| Formula | Space group | System | Method | Remark | Result |
|---|---|---|---|---|---|
| dissociation of adsorbed SiHCl3 into adsorbed SiCl3 and H on CO-precovered Co/Si-terminated CoSi(100) (3.4 CO/nm²) | - | lateral cell area: 1.17 nm² | optB88-vdW//rev-vdW-DF2 | the same calculation in rev-vdW-DF2 missed its lab check on clean surfaces' barriers; an adsorbed state may be short-lived; an earlier saddle may be higher | reaction barrier measured from the adsorbed reactant 0.61 eV |
| one antimony atom incorporated substitutionally on the silicon sublattice of tetragonal MoSi2 at 4.5 Å below the Mo/Si-terminated (110) surface | - | - | RPBE on rescaled rev-vdW-DF2 geometries | the same calculation in rev-vdW-DF2 missed its lab check on pure metals | substitution energy of Sb for Si (Sb referenced to gas-phase SbH3 minus 3/2 H2, Si to solid Si) 1.17 eV |
| BAs | F-43m | (111)[1-10] shear loading, all other σij = 0 | PBEsol | - | true (Cauchy) shear stress when sheared by 21% 18.0 GPa; true (Cauchy) shear stress when sheared by 24.5% 19.2 GPa; true (Cauchy) shear stress when sheared by 28% 19.9 GPa; true (Cauchy) shear stress when sheared by 31.5% 20.1 GPa; true (Cauchy) shear stress when sheared by 35% 19.8 GPa; true (Cauchy) shear stress when sheared by 38.5% 19.1 GPa |
| 4H-SiC | P63mc | vanadium-on-Si substitution neighboring a Cl-on-C substitution, 4H polytype, charge +2, spin 1, on the quasi-cubic site of C and the quasi-cubic site of Si, about C3v symmetry, nucleus: Si with 4 C at 1.85 to 1.93 Å, 2.68 Å from the atom with the most spin, mean of 3 alike | r²SCAN on HSE06 geometries | the isotropic part lacks core polarization | isotropic hyperfine interaction with the ²⁹Si nucleus -17.1 MHz; ²⁹Si anisotropic HFCC A_aniso (A∥ = A_iso + 2A_aniso) -0.83 MHz |
| (0001)-oriented AlN with three-quarters of a monolayer of fluorine atoms, referenced to the topmost aluminum layer | - | N atom (bonded to 2 H and C, and to Al of the surface; donating 2 H bonds to F) of intact adsorbed aniline, adsorbate coverage of 1.00 per nm² | r²SCAN ΔSCF on r²SCAN+rVV10 geometries | not checked against measurements; the slab has an unscreened polarization field; a bond of the surface opens | N 1s binding energy shift relative to N bonded to 2 H and C in gas-phase aniline 1.71 eV; initial-state part of the N 1s shift (relative to N bonded to 2 H and C in gaseous aniline) 3.09 eV; final-state (screening) part of the N 1s shift (relative to N bonded to 2 H and C in gaseous aniline) -1.38 eV |
| aqueous-phase HCl attack cleaving the Zr–N linkage of the Zr(OH)3-NHZr(OH)3 cluster representing an oxidized zirconium nitride surface | - | 3 extra explicit H2O, [preassociated etchant] = 1 M, via initial coordination of the entering group to the metal | LC-ωPBE-D3(BJ)/SMD//B3LYP-D4 | this method missed its lab check; the metal has fewer neighbors than in many solids, so may react far more easily than its film; the metal may hold too few waters; ωB97M-V's barriers on metals are below measured ones; forms with a further bridge, which can be much lower, were left out | Gibbs energy of activation at 25 °C taken as the largest increase from the reactants or any preceding minimum 49.9 kJ/mol; log10 k (Eyring, per bond, k in s⁻¹, 25 °C, 1 M preassociated etchant) 4.1 |
| the reaction H2* → 2 H* on Ru(10-15) precovered with 1.8 dmpd per nm² | - | 1.69 nm² cell, dmpd: 2,4-dimethylpentadienyl | optB88-vdW//rev-vdW-DF2 | the same calculation in rev-vdW-DF2 missed its lab check on clean surfaces' barriers; the clean surface's cell may differ in width | ΔETS relative to the clean surface (gas-phase reference for both) -0.04 eV |
| MFM capacitor at V = 0 (film: Pca21 ZrO2 (001), both electrodes: TiN (111) with Ti termination) | - | 10 cation layers, rock-salt TiN strained to match the film, abrupt interfaces, single domain, polarization referenced to cubic fluorite | r²SCAN+rVV10 | this method missed its lab check; a band edge is near the Fermi level in r2SCAN+rVV10, so carriers may spill into the film; includes any change in the interface's bonding | λ_eff 0.066 Å |
| adsorbate-free GaN(10-10) | - | ordered monolayer of the carboxylic acid C13H10O2 (R-COOH → RCOO* + H*, R = biphenyl-4-yl, H* on a surface anion) | rev-vdW-DF2 | this kind of calculation missed its lab check | most stable coverage by energy per molecule (among 2.43, 3.04 and 4.06) 3.04 molecules/nm² |
| gallium and lutetium co-doped AlN, rocksalt phase, at 12.5% and 12.5% of the cation sites, respectively | - | fully relaxed, single Al36Ga6Lu6N48 SQS | PBEsol | the same calculation in r2SCAN+rVV10 missed its lab check | total energy relative to the wurtzite structure 278.1 meV per formula unit |
| sphalerite ZnSe | - | H in an interstitial position neighboring a Zn vacancy, charge -1, atom: Se with 3 Zn at 2.39 to 2.40 Å, 2.3 Å from the defect | PBEsol ΔSCF on r²SCAN geometries | such values missed their lab check, which had only other elements | EB(Se 3d) − EB(Se 3d, perfect crystal) -0.91 eV |
| Mo | Im-3m | cleavage through a sheet of Pb on Mo sites in the (100) plane, 2.52 Pb per nm² or 1 per 4 primitive cells of the plane, neutral cell, cut between atomic planes 1.58 Å apart | PBEsol on rescaled r²SCAN geometries | the same calculation in r2SCAN missed its lab check; may be of another magnetic state | change in relaxed cleavage energy per lead atom (energy of segregation from the crystal to the cleaved surface, negative means embrittlement) -4.22 eV; relaxed (W_sep − W_sep,pure)/W_sep,pure -24.4 % |
| Ti atom dissolved interstitially in amorphous Ti38B25N37 | - | initially placed in the largest voids and relaxed, averaged over sites | PBEsol on r²SCAN geometries | the same calculation in r2SCAN missed its lab check; a learned potential made the glass; other atoms move most in some hops; the glass settled further at some sites; single hops understate the barrier to diffusion | activation energy of the lowest-barrier elementary jump 2.26 eV; solution energy at the transition state of the lowest-barrier hop (bulk Ti reference) 0.19 eV |
| ordered GeSe0.25S0.75 | P-1 | In-on-Ge substitution, alloy with ordered site occupancy, 2i crystallographic site with 3 adjacent sulfur atoms, 2.44 Å away on average | HSE06 | - | dNN(In–S) at q = +1 2.55 Å; In dopant offset from the lattice site at q = +1 0.53 Å; dNN(In–S) at q = 0 2.61 Å; In dopant offset from the lattice site at q = 0 0.23 Å; dNN(In–S) at q = -1 2.75 Å; In dopant offset from the lattice site at q = -1 0.30 Å |
| amorphous In-Zn oxide (In:Zn = 1:3) | - | O atom (bonded to 3 In and 1 Zn; 3.76 Å from the defect) at an O vacancy holding one H (charge -1; as H on metal; the missing O was bonded to 1 In and 3 Zn; nearest metals Zn at 1.3 Å, In at 2.0 Å, Zn at 2.1 Å, Zn at 2.3 Å and Zn at 3.1 Å) | r²SCAN | not checked against measurements; a learned potential made the glass; it may ionize in a larger cell; metals trap two of the electrons, and in HSE06 such forms are almost never as stable as charge +1; without the cell's charged background, about 0.2 eV higher per unit of positive charge; with the core hole its sign may differ | initial-state O 1s binding energy relative to the average for oxygen in the defect-free film -0.10 eV; O 1s binding energy shift without final-state effects, relative to the same atom in the absence of the defect -0.18 eV |
| (001) facet of monoclinic-phase HfO2, fluorinated to 7.6 bridging F per nm² | - | Si atom (in Cl3Si; bonded to 3 Cl, and to O of the surface) of reacted SiCl4 (split into Cl3Si (on Hf and O) and Cl (on Hf)), adsorbate coverage of 0.95 per nm² | r²SCAN+rVV10 | one of several forms of this termination; the surface is metastable, as it has a lower form; other products may be lower | min. Si-Cl bond distance 2.01 Å; d_max(Si–Cl) 2.09 Å; Si–O bond length to the surface 1.64 Å; perpendicular height above the outermost heavy atom of the adsorbate-free substrate 1.5 Å |
| a-In-Ga-O (cation ratio In:Ga = 1:5) | - | Ga atom (bonded to 4 O; 3.12 Å from the defect) at an O vacancy (charge +2; the missing O was bonded to 4 Ga; nearest metals Ga at 2.2 Å, Ga at 2.3 Å, Ga at 3.1 Å, Ga at 3.1 Å and Ga at 3.1 Å) | LAK on r²SCAN geometries | such values missed their lab check; a learned potential made the glass; includes a lasting rearrangement of the glass | ⁷¹Ga quadrupole coupling C_Q (eQV_zz/h) 21.8 MHz |
| beta-Si3N4 | - | P-on-Si substitution neighboring a Ge-on-Si substitution, charge 0, spin 1/2, about C1 symmetry, nucleus: N with 2 Si at 1.70 to 1.71 Å and 1 Ge at 1.86 Å, 1.86 Å from the atom with the most spin | HSE06 | this charge is never the stable one | p-orbital spin population in the atom's PAW sphere 0.014 electrons |
| a-HfO2-coated a-In2O3 | - | O atom (bonded to 4 In at 2.08 to 2.21 Å; 2.0 Å from the defect's centre; 3.8 Å into the amorphous In2O3 from the interface) at an O vacancy (charge +2; 2.6 Å into the amorphous In2O3 from the interface) in a stack | r²SCAN ΔSCF on HSE06 geometries | atoms' shifts narrowly missed their lab check; one small model of the interface; includes a wider rearrangement of the stack | EB(O 1s, with defect) − EB(O 1s, same atom without defect) 0.90 eV |
| gaseous WCl3Br | - | name: bromotrichlorotungsten | binary-encounter-Bethe (BEB) theory on G0W0 levels//ωB97X-D3(BJ) | not checked against measurements | total electron impact ionisation cross-section at 10 eV 0.280 Å²; total electron impact ionisation cross-section at 12 eV 0.749 Å²; total electron impact ionisation cross-section at 15 eV 3.32 Å²; total electron impact ionisation cross-section at 20 eV 8.32 Å²; total electron impact ionisation cross-section at 30 eV 14.5 Å²; total electron impact ionisation cross-section at 50 eV 18.9 Å² |
| silicon dangling bond backed by two Si and one Ge near the interface of SiO2 on Si0.5Ge0.5(001) biaxially strained to Si | - | 0.8 Å into the Si0.5Ge0.5 from interface 2, total charge 0, reaction: Si-H + H2O → Si-OH + H2 | r²SCAN+rVV10 | one path at one site in one model; not checked against measurements | energy of the reaction's starting structure, taking the isolated uncharged passivated site plus H2O in vacuum as zero 0.03 eV; energy of the activated complex (ref. charge-neutral passivated site alone and free H2O) 1.23 eV; energy of the final configuration relative to an isolated uncharged passivated centre and one H2O molecule in vacuum -0.15 eV |
| gaseous TaF5(PH3) | - | name: pentafluoro(phosphine)tantalum | CCSD(T)//ωB97X-D3(BJ) | not checked against measurements | first vertical ionization energy 12.09 eV; adiabatic IE to a weakly bound cationic complex of fragments 9.88 eV; electron affinity at the fixed neutral geometry 0.03 eV; adiabatic electron affinity EA_ad 0.82 eV; vertical electron detachment energy of the anion 1.64 eV |
| aqueous-phase [Ce(NO3)(OH)(H2O)6]2+ | - | distorted capped square antiprismatic, singlet, ligand bound by 2 O; ligand, in any protonation state: nitrate | B3LYP-D4/C-PCM with no outer waters | - | highest ν_harm 3828 1/cm |
| non-crystalline In–Ga–Zn oxide with [In]:[Ga]:[Zn] = 3:1:1 | - | O atom (bonded to 2 In, 1 Ga and 1 Zn; 3.82 Å from the defect) at interstitial H (charge -1; as H on metal; nearest metals In at 1.8 Å, In at 2.3 Å, In at 2.7 Å, In at 3.0 Å and Ga at 3.2 Å) | HSE06 on r²SCAN geometries | such values missed their lab check; a learned potential made the glass; usually not the lowest form at this charge | NQCC C_Q for ¹⁷O 3.15 MHz |